Simulation summary

an optimally tuned hybrid (PBE-based, with a spin-orbit correction) gives ZnCd2Te3 (Cc) a calculated smallest vertical gap minus fundamental gap at the optimally tuned hybrid level of 0.00 eV. r2SCAN+rVV10 predicts that αII-vanadyl phosphate has a shear modulus G of 52 GPa and an E of 119 GPa. HSE06 predicts that RhSbTe (P2_13) has a calculated minimum direct band gap of 1.00 eV and a calculated SOC-corrected band gap of 0.74 eV. r2SCAN+rVV10 predicts that a V_{Hf}^× center in HfGeSe3 (Pnma) has a vacancy-induced change in total magnetic moment of 0.00 μ_B. r2SCAN+rVV10 predicts that manganese telluride (F-43m) has a magnetization M of 0.00 μB per atom. PBEsol predicts that Al4Hf2C5 (R-3m) has a shear modulus G of 134 GPa and an E of 327 GPa. r2SCAN+U gives Ba8Cr7AsF40 (P1) (remark: the magnetic order is undecided) a highest magnetic moment on any atom of 2.38 μ_B, a magnetization of 0.04 T and an energy of the lowest non-ferromagnetic order relative to the ferromagnetic state of -1 meV per magnetic atom. the study of a defect (r2SCAN, against HSE06's band edges) predicts that Pb on Zn's site in Zn2GeSiP4 (I-4) has a defect formation energy at mid-gap under the most favorable growth conditions of 1.62 eV and a defect formation energy at mid-gap on the lowest-energy site under the most favorable growth conditions of 1.62 eV. HSE06 gives alpha-bismuth tantalate a magnetization M of 0.00 μB per atom. the study of doping limits (r2SCAN, against HSE06's band edges) predicts that BaTa6O16 (Amm2) has an n-type doping limit (E_CBM − EF) of 0.48 eV and a p-type doping limit above the VBM of 1.42 eV. the study of adsorption in BEEF-vdW (on RPBE's structures) predicts that Al3Pr4Si (001) (Pmm2) has a BEEF-vdW ensemble uncertainty in the H adsorption energy of 0.13 eV, a BEEF-vdW ensemble uncertainty in the S adsorption energy of 0.20 eV and a BEEF-vdW ensemble uncertainty in the adsorption energy difference between H and S of 0.13 eV. r2SCAN predicts that Ni2Ge3O8 (100) (C2/m) has a γ_surf of 0.64 J m-2. r2SCAN+rVV10 predicts that silver(II) hexafluoroantimonate (P-1) (remark: the magnetic order is undecided) has a highest magnetic moment on any atom of 0.62 μ_B, a magnetization of 0.00 T and an energy of the lowest non-ferromagnetic order relative to the ferromagnetic state of 0.0 meV per magnetic atom. r2SCAN+rVV10 predicts that Ge2Te3 (11-26) (R-3m) has a γ_surf of 0.39 J m-2. r2SCAN+rVV10 gives L12 Pt3Cu (Pm-3m) a K0 of 258 GPa. r2SCANh gives TlCu16B15Se32 (I-4) a calculated band-gap energy of 2.02 eV. r2SCAN+rVV10 predicts that RuBi8Sb3S16Br4 (C2/m) has a shear modulus G of 26 GPa and an E of 66 GPa. r2SCAN gives Er2GeS (R-3m) an enthalpy of formation of -1.67 eV per atom. r2SCAN predicts that an O_{i} center in Zn2Mo3N (P4_132) has an interstitial oxygen binding energy of 0.80 eV, a lattice volume expansion due to a single oxygen interstitial of 11.1 Å³ and a change in total magnetic moment of the cell on adding one O atom of 0.00 μ_B. HSE06 predicts that Sm2GeB2O8 (Pbcn) (remark: 4f levels left out) has a calculated minimum direct band gap of 6.66 eV. RPBE predicts that the (100) surface of Li (Fm-3m) (remark: on (100), with the saddle 0.18 eV below the gas) has a dissociative adsorption barrier of gas-phase H2O (RPBE) of 0.00 eV. HSE06 gives SnHf3O8 (P-1) a calculated minimum direct band gap of 5.04 eV. r2SCAN predicts that K2ZnSnTe4 (I-42m) has a shear modulus G of 12 GPa and an E of 30 GPa. HSE06 gives kesterite SnBeCu2S4 a calculated band-gap energy of 1.77 eV.